Relaxed structures from a DFT study of W on Si's site at the 90° Shockley partial in Si (Fd-3m)

They can include metastable forms and reference structures, such as a clean host or a free molecule. Learned potentials proposed many of the starting structures, and made any amorphous part.

The defect in the dipole's cell (Si575W, charge +2, net moment 2 μB), relaxed in r2SCAN:
576
Lattice="18.8602 -18.9094 0.0129 21.0645 18.9094 -0.0214 0 0 15.3992" pbc="T T T"
Si 19.639 -16.15 0.024
Si 21.832 -15.352 0.023
Si 15.066 -12.996 0.015
Si 21.734 -12.993 0.015
Si 17.289 -12.204 0.018
Si 23.921 -12.167 0.011
Si 10.548 -9.869 0.018
Si 17.257 -9.836 0.013
Si 23.892 -9.824 0.006
Si 19.483 -9.054 0.01
Si 19.515 -6.69 0.009
Si 28.325 -5.952 0.005
Si 8.261 -5.888 0.011
Si 15.066 -5.897 0.005
Si 21.742 -5.903 0.004
Si 28.352 -3.616 0.005
Si 34.791 -3.61 -0.001
Si 8.185 -3.515 0.001
Si 15.164 -3.53 0.004
Si 21.85 -3.541 0.005
Si 3.684 -2.761 0.025
Si 17.436 -2.756 0.002
Si 30.546 -2.842 0.032
Si 17.737 -0.405 0.012
Si 1.087 0.396 0.039
Si 20.262 2.748 0.003
Si 34.006 2.71 0.013
Si 7.341 2.788 0.003
Si 13.745 2.894 0.015
Si 29.341 3.418 0.022
Si 22.512 3.54 0.001
Si 36.223 3.546 0.005
Si 15.953 3.607 0.004
Si 29.367 5.818 0.017
Si 16.015 5.944 0.007
Si 22.621 5.901 0.002
Si 31.611 6.64 0.002
Si 18.226 6.711 0.001
Si 24.866 6.672 0.004
Si 24.897 9.041 0.003
Si 18.248 9.06 0.005
Si 13.844 9.841 0.025
Si 20.458 9.848 -0.001
Si 27.132 9.822 0.013
Si 20.423 12.206 0
Si 27.106 12.198 0.003
Si 16.014 12.959 -0.004
Si 22.636 12.991 -0.001
Si 22.536 15.352 0
Si 18.102 16.138 -0.001
Si 3.35 -0.402 0.087
Si 7.631 0.425 0.076
Si 13.815 12.18 0.053
Si 13.348 0.612 0.262
W 31.25 -0.587 0.694
Si 11.134 0.615 1.256
Si 11.718 -3.428 1.807
Si 10.578 2.866 1.76
Si 16.32 -16.141 1.947
Si 18.526 -15.345 1.949
Si 18.419 -12.986 1.941
Si 25.025 -12.957 1.922
Si 13.899 -12.253 1.941
Si 20.629 -12.2 1.937
Si 13.892 -9.861 1.93
Si 20.593 -9.84 1.932
Si 27.19 -9.811 1.903
Si 16.13 -9.062 1.939
Si 29.411 -9.078 1.921
Si 9.431 -9.046 1.943
Si 22.802 -9.045 1.931
Si 29.401 -6.753 1.924
Si 16.163 -6.685 1.94
Si 22.829 -6.692 1.929
Si 9.435 -6.641 1.932
Si 18.409 -5.907 1.934
Si 25.046 -5.915 1.919
Si 11.685 -5.827 1.87
Si 25.137 -3.563 1.921
Si 18.514 -3.542 1.938
Si 20.764 -2.752 1.925
Si 27.358 -2.805 1.944
Si 14.053 -2.703 1.908
Si 27.648 -0.46 1.873
Si 33.442 -0.533 1.873
Si 21.047 -0.399 1.909
Si 23.32 0.386 1.856
Si 37.709 0.408 1.927
Si 23.626 2.737 1.913
Si 4.077 2.76 1.938
Si 16.966 2.757 1.934
Si 32.755 3.386 1.936
Si 19.192 3.545 1.929
Si 25.922 3.48 1.907
Si 6.232 3.608 1.906
Si 12.712 3.73 1.919
Si 32.727 5.801 1.925
Si 19.299 5.903 1.927
Si 25.994 5.859 1.917
Si 12.734 6.038 1.928
Si 14.948 6.745 1.931
Si 21.523 6.694 1.925
Si 8.346 6.773 1.861
Si 28.27 9.02 1.936
Si 14.95 9.075 1.941
Si 21.558 9.057 1.926
Si 23.784 9.841 1.925
Si 17.152 9.852 1.927
Si 17.114 12.199 1.928
Si 23.759 12.207 1.926
Si 19.312 12.99 1.926
Si 25.983 13.002 1.928
Si 19.208 15.344 1.924
Si 21.4 16.143 1.922
Si 21.081 18.503 1.931
Si 31.575 -5.914 1.988
Si 4.835 -3.54 1.953
Si 33.764 -2.846 1.956
Si 7.06 -2.711 1.959
Si 14.527 -0.374 2.009
Si 4.481 0.411 2.006
Si 16.743 0.401 1.959
Si 30.44 2.581 1.963
Si 28.256 6.618 1.953
Si 31.545 -3.547 2.057
Si 6.792 -0.345 2.11
Si 29.851 0.262 2.459
Si 11.231 -0.344 3.462
Si 9.471 3.683 3.695
Si 26.089 -9.069 3.835
Si 12.774 -9.035 3.847
Si 26.09 -6.74 3.846
Si 12.789 -6.635 3.825
Si 28.306 -6.034 3.85
Si 21.845 -3.548 3.847
Si 24.071 -2.763 3.841
Si 10.658 -2.652 3.755
Si 24.301 -0.41 3.813
Si 36.641 -0.405 3.844
Si 26.528 0.351 3.763
Si 34.379 0.387 3.811
Si 20.273 2.748 3.85
Si 13.684 2.782 3.825
Si 22.525 3.536 3.836
Si 36.228 3.549 3.847
Si 22.632 5.902 3.843
Si 9.45 6.009 3.763
Si 18.208 6.689 3.849
Si 24.879 6.677 3.837
Si 11.643 6.777 3.848
Si 18.237 9.043 3.848
Si 24.914 9.055 3.843
Si 27.149 12.246 3.847
Si 22.625 12.982 3.848
Si 22.519 15.342 3.847
Si 19.645 -16.145 3.875
Si 21.836 -15.345 3.873
Si 15.07 -12.997 3.863
Si 21.731 -12.991 3.863
Si 17.292 -12.207 3.864
Si 23.927 -12.195 3.857
Si 10.546 -9.876 3.863
Si 23.888 -9.85 3.853
Si 17.261 -9.842 3.86
Si 19.485 -9.059 3.857
Si 19.517 -6.697 3.855
Si 15.05 -5.872 3.863
Si 21.741 -5.905 3.851
Si 8.323 -5.808 3.865
Si 28.324 -3.728 3.863
Si 34.82 -3.609 3.896
Si 15.123 -3.494 3.869
Si 8.311 -3.393 3.856
Si 3.66 -2.769 3.868
Si 17.415 -2.744 3.863
Si 3.334 -0.408 3.875
Si 17.72 -0.393 3.918
Si 1.102 0.404 3.857
Si 13.428 0.424 3.9
Si 19.991 0.395 3.865
Si 27.001 2.679 3.861
Si 34.005 2.732 3.854
Si 7.296 2.891 3.858
Si 29.353 3.367 3.934
Si 15.9 3.555 3.853
Si 29.369 5.787 3.893
Si 15.992 5.91 3.854
Si 31.609 6.629 3.854
Si 11.637 9.099 3.852
Si 20.448 9.837 3.85
Si 13.847 9.85 3.858
Si 27.153 9.853 3.851
Si 13.824 12.185 3.876
Si 20.415 12.196 3.85
Si 16.023 12.96 3.865
Si 18.117 16.148 3.855
Si 30.448 -2.839 4.039
Si 7.701 0.601 4.125
Si 29.859 -0.621 4.662
Si 9.905 0.604 5.125
Si 27.641 -0.618 5.564
Si 10.446 2.849 5.627
Si 11.707 -3.438 5.739
Si 8.358 6.748 5.713
Si 16.307 -16.147 5.801
Si 18.516 -15.353 5.801
Si 18.412 -12.992 5.794
Si 25.021 -12.946 5.796
Si 13.94 -12.203 5.788
Si 20.622 -12.208 5.79
Si 20.583 -9.85 5.786
Si 13.912 -9.828 5.772
Si 27.193 -9.828 5.757
Si 9.429 -9.053 5.788
Si 22.792 -9.062 5.777
Si 29.4 -9.062 5.789
Si 16.147 -9.047 5.782
Si 9.433 -6.651 5.786
Si 16.176 -6.679 5.778
Si 22.81 -6.715 5.779
Si 29.397 -6.74 5.796
Si 31.602 -5.991 5.832
Si 18.419 -5.906 5.778
Si 25.019 -5.948 5.771
Si 11.679 -5.835 5.763
Si 4.818 -3.554 5.784
Si 25.074 -3.615 5.776
Si 18.527 -3.545 5.777
Si 27.28 -2.905 5.769
Si 20.776 -2.752 5.774
Si 33.71 -2.792 5.797
Si 7.029 -2.711 5.773
Si 14.014 -2.697 5.816
Si 21.061 -0.4 5.782
Si 33.434 -0.43 5.766
Si 4.317 0.405 5.83
Si 16.584 0.406 5.841
Si 23.3 0.4 5.759
Si 37.743 0.408 5.756
Si 16.954 2.749 5.779
Si 4.078 2.771 5.787
Si 23.605 2.75 5.77
Si 19.188 3.537 5.77
Si 25.882 3.518 5.762
Si 32.863 3.519 5.8
Si 6.239 3.627 5.802
Si 12.659 3.584 5.751
Si 12.702 5.93 5.758
Si 19.297 5.899 5.773
Si 25.977 5.885 5.77
Si 32.783 5.889 5.78
Si 28.236 6.643 5.789
Si 14.912 6.708 5.773
Si 21.525 6.685 5.768
Si 21.558 9.048 5.772
Si 28.262 9.035 5.776
Si 14.93 9.054 5.782
Si 17.145 9.817 5.775
Si 23.784 9.829 5.769
Si 17.121 12.16 5.776
Si 23.754 12.197 5.769
Si 19.31 12.985 5.775
Si 25.975 12.99 5.769
Si 19.219 15.344 5.778
Si 21.412 16.144 5.778
Si 21.129 18.51 5.772
Si 31.578 -3.67 5.892
Si 6.526 -0.377 5.887
Si 14.263 -0.336 5.945
Si 30.643 2.677 5.879
Si 31.253 0.383 6.215
Si 9.812 -0.377 7.311
Si 10.408 -2.684 7.597
Si 24.423 -0.408 7.641
Si 26.729 0.339 7.551
Si 9.466 3.673 7.586
Si 9.44 5.996 7.64
Si 19.643 -16.149 7.728
Si 21.835 -15.35 7.725
Si 15.068 -12.993 7.719
Si 21.737 -12.99 7.716
Si 17.29 -12.202 7.719
Si 23.924 -12.163 7.712
Si 10.547 -9.865 7.717
Si 17.258 -9.835 7.713
Si 23.896 -9.819 7.706
Si 12.782 -9.053 7.698
Si 19.483 -9.053 7.71
Si 26.105 -9.039 7.682
Si 12.811 -6.668 7.675
Si 19.513 -6.69 7.71
Si 26.125 -6.698 7.695
Si 8.26 -5.887 7.709
Si 15.065 -5.897 7.704
Si 21.74 -5.903 7.704
Si 28.339 -5.931 7.715
Si 28.383 -3.586 7.725
Si 34.808 -3.631 7.696
Si 8.184 -3.514 7.7
Si 15.164 -3.53 7.703
Si 21.843 -3.541 7.706
Si 3.686 -2.762 7.726
Si 17.435 -2.756 7.701
Si 24.075 -2.754 7.696
Si 17.735 -0.404 7.709
Si 36.729 -0.409 7.689
Si 19.973 0.398 7.688
Si 34.518 0.371 7.659
Si 20.261 2.749 7.699
Si 27.018 2.696 7.66
Si 34.016 2.708 7.728
Si 7.34 2.787 7.703
Si 13.745 2.893 7.712
Si 29.328 3.433 7.727
Si 22.511 3.541 7.694
Si 15.953 3.607 7.699
Si 36.227 3.551 7.714
Si 29.359 5.829 7.712
Si 16.015 5.945 7.698
Si 22.62 5.902 7.698
Si 31.606 6.645 7.701
Si 11.646 6.739 7.678
Si 18.227 6.709 7.699
Si 24.865 6.673 7.697
Si 24.896 9.041 7.698
Si 11.642 9.061 7.684
Si 18.25 9.057 7.703
Si 13.849 9.827 7.716
Si 20.459 9.845 7.697
Si 27.131 9.822 7.703
Si 13.826 12.16 7.744
Si 20.425 12.203 7.7
Si 27.105 12.199 7.697
Si 16.023 12.942 7.692
Si 22.637 12.989 7.698
Si 22.539 15.35 7.702
Si 18.109 16.135 7.7
Si 30.597 -2.846 7.849
Si 3.356 -0.402 7.794
Si 1.098 0.398 7.754
Si 7.628 0.424 7.776
Si 13.349 0.611 7.96
Si 31.149 -0.608 8.383
Si 11.135 0.613 8.954
Si 33.339 -0.606 9.418
Si 11.718 -3.426 9.506
Si 10.578 2.864 9.459
Si 18.418 -12.988 9.642
Si 25.023 -12.962 9.622
Si 13.892 -12.254 9.641
Si 20.628 -12.2 9.638
Si 13.889 -9.862 9.631
Si 20.592 -9.841 9.632
Si 27.185 -9.822 9.603
Si 16.127 -9.063 9.639
Si 29.404 -9.099 9.619
Si 9.43 -9.04 9.642
Si 22.802 -9.044 9.631
Si 29.398 -6.78 9.623
Si 16.161 -6.686 9.64
Si 22.828 -6.692 9.628
Si 9.435 -6.637 9.63
Si 18.406 -5.908 9.634
Si 25.044 -5.911 9.618
Si 11.685 -5.825 9.569
Si 25.132 -3.558 9.622
Si 18.51 -3.542 9.638
Si 33.749 -2.898 9.64
Si 20.758 -2.752 9.626
Si 27.348 -2.787 9.646
Si 14.054 -2.701 9.607
Si 21.033 -0.397 9.612
Si 27.589 -0.429 9.573
Si 23.298 0.393 9.563
Si 37.704 0.402 9.643
Si 23.616 2.742 9.612
Si 4.078 2.757 9.639
Si 16.967 2.76 9.632
Si 32.728 3.385 9.637
Si 19.194 3.545 9.628
Si 25.907 3.495 9.606
Si 6.231 3.604 9.607
Si 12.713 3.727 9.617
Si 32.717 5.801 9.623
Si 19.299 5.903 9.627
Si 25.986 5.871 9.615
Si 12.735 6.034 9.626
Si 28.244 6.641 9.644
Si 14.952 6.733 9.626
Si 21.524 6.693 9.624
Si 8.343 6.764 9.56
Si 28.265 9.035 9.629
Si 14.957 9.06 9.633
Si 21.558 9.055 9.626
Si 17.156 9.846 9.627
Si 23.784 9.839 9.624
Si 17.119 12.191 9.63
Si 23.759 12.205 9.626
Si 19.314 12.986 9.626
Si 25.984 12.999 9.626
Si 19.209 15.34 9.625
Si 21.401 16.14 9.625
Si 21.079 18.5 9.643
Si 16.321 -16.146 9.652
Si 18.526 -15.347 9.651
Si 31.592 -6.014 9.706
Si 4.836 -3.542 9.653
Si 7.06 -2.712 9.659
Si 14.529 -0.372 9.708
Si 4.483 0.41 9.712
Si 16.746 0.403 9.659
Si 30.375 2.651 9.711
Si 31.572 -3.69 9.775
Si 6.794 -0.346 9.812
Si 29.78 0.347 9.99
Si 11.233 -0.344 11.162
Si 34.234 0.332 11.444
Si 9.471 3.678 11.395
Si 26.087 -9.073 11.533
Si 12.773 -9.031 11.547
Si 26.087 -6.744 11.542
Si 12.79 -6.632 11.525
Si 28.303 -6.043 11.54
Si 21.737 -5.906 11.55
Si 28.325 -3.736 11.549
Si 21.84 -3.548 11.546
Si 24.063 -2.757 11.538
Si 10.659 -2.651 11.455
Si 24.285 -0.401 11.517
Si 36.553 -0.419 11.515
Si 26.502 0.373 11.468
Si 33.978 2.702 11.539
Si 13.685 2.783 11.526
Si 22.523 3.538 11.541
Si 36.206 3.53 11.542
Si 22.631 5.904 11.546
Si 9.449 6.002 11.462
Si 24.877 6.68 11.541
Si 11.643 6.768 11.547
Si 24.913 9.057 11.545
Si 27.149 12.247 11.548
Si 22.625 12.98 11.549
Si 22.519 15.339 11.549
Si 18.106 16.144 11.549
Si 19.646 -16.148 11.575
Si 21.836 -15.347 11.573
Si 15.058 -13.011 11.561
Si 21.73 -12.994 11.563
Si 17.283 -12.216 11.563
Si 23.925 -12.198 11.556
Si 10.546 -9.869 11.562
Si 23.885 -9.853 11.552
Si 17.257 -9.848 11.559
Si 19.482 -9.062 11.556
Si 19.514 -6.699 11.554
Si 15.05 -5.87 11.563
Si 8.324 -5.808 11.565
Si 34.81 -3.612 11.591
Si 15.123 -3.493 11.569
Si 8.312 -3.393 11.557
Si 3.66 -2.772 11.569
Si 17.415 -2.742 11.565
Si 3.333 -0.412 11.58
Si 17.72 -0.391 11.622
Si 1.099 0.4 11.564
Si 13.43 0.425 11.6
Si 19.99 0.396 11.573
Si 20.273 2.749 11.552
Si 26.979 2.703 11.563
Si 7.297 2.888 11.558
Si 29.306 3.455 11.64
Si 15.901 3.555 11.554
Si 29.348 5.841 11.595
Si 15.992 5.91 11.557
Si 31.604 6.638 11.553
Si 18.209 6.689 11.551
Si 18.237 9.042 11.552
Si 11.637 9.086 11.551
Si 13.86 9.802 11.563
Si 20.448 9.835 11.552
Si 27.152 9.855 11.553
Si 13.846 12.12 11.584
Si 20.415 12.194 11.552
Si 16.021 12.954 11.563
Si 30.461 -2.869 11.701
Si 7.705 0.598 11.826
Si 29.883 -0.617 12.174
Si 9.908 0.604 12.826
Si 27.686 -0.621 13.205
Si 10.447 2.849 13.328
Si 11.708 -3.437 13.44
Si 27.28 -2.902 13.445
Si 37.685 0.393 13.431
Si 8.356 6.742 13.411
Si 16.296 -16.155 13.491
Si 18.509 -15.359 13.496
Si 18.407 -12.998 13.491
Si 25.02 -12.949 13.495
Si 13.937 -12.205 13.484
Si 20.618 -12.212 13.489
Si 20.581 -9.853 13.484
Si 13.911 -9.829 13.47
Si 27.188 -9.835 13.454
Si 9.43 -9.051 13.49
Si 22.79 -9.064 13.476
Si 29.396 -9.074 13.485
Si 16.146 -9.048 13.481
Si 29.389 -6.755 13.486
Si 9.434 -6.65 13.487
Si 16.176 -6.68 13.477
Si 22.808 -6.715 13.476
Si 31.603 -6.039 13.51
Si 18.419 -5.906 13.478
Si 25.018 -5.947 13.465
Si 11.679 -5.834 13.463
Si 31.577 -3.731 13.547
Si 4.82 -3.556 13.485
Si 25.074 -3.611 13.466
Si 18.528 -3.544 13.478
Si 20.777 -2.751 13.475
Si 33.686 -2.799 13.489
Si 7.031 -2.712 13.473
Si 14.014 -2.696 13.517
Si 21.066 -0.4 13.489
Si 33.34 -0.447 13.475
Si 4.321 0.404 13.528
Si 16.584 0.407 13.544
Si 23.307 0.401 13.472
Si 30.608 2.719 13.527
Si 4.079 2.769 13.486
Si 16.954 2.751 13.482
Si 23.603 2.752 13.476
Si 19.188 3.538 13.473
Si 25.877 3.523 13.475
Si 32.849 3.515 13.484
Si 6.239 3.625 13.501
Si 12.66 3.584 13.453
Si 12.703 5.93 13.461
Si 19.297 5.9 13.475
Si 25.976 5.89 13.476
Si 32.78 5.886 13.474
Si 14.914 6.701 13.483
Si 21.525 6.685 13.471
Si 28.231 6.66 13.505
Si 14.933 9.044 13.499
Si 21.558 9.049 13.474
Si 28.26 9.045 13.485
Si 17.143 9.822 13.478
Si 23.784 9.829 13.472
Si 17.115 12.167 13.48
Si 23.754 12.196 13.471
Si 19.307 12.987 13.476
Si 25.977 12.987 13.472
Si 19.211 15.347 13.475
Si 21.406 16.144 13.475
Si 21.094 18.507 13.462
Si 6.529 -0.378 13.587
Si 14.263 -0.335 13.646
Si 31.14 0.415 13.819
Si 9.814 -0.377 15.011
Si 26.799 0.322 15.235
Si 10.409 -2.685 15.298
Si 24.466 -0.412 15.338
Si 9.467 3.674 15.287
Si 9.441 5.998 15.34
Si 12.782 -9.054 15.398
Si 26.1 -9.046 15.379
Si 12.811 -6.669 15.375
Si 26.112 -6.709 15.39
Si 24.086 -2.754 15.394
Si 36.695 -0.411 15.385
Si 19.975 0.397 15.391
Si 34.46 0.366 15.361
Si 27.033 2.684 15.359
Si 11.646 6.743 15.38
Si 11.641 9.067 15.386
